Computed values

Formula	Space group	Theory	Eg of the adopted band structure in HSE06 with spin-orbit interaction [eV]
Zn2Si2SbAs3	#5	r2SCAN's bands fitted to HSE06's (with spin-orbit coupling)	1.28
SiAsS	P-1	r2SCAN's bands fitted to HSE06's (with spin-orbit coupling)	1.93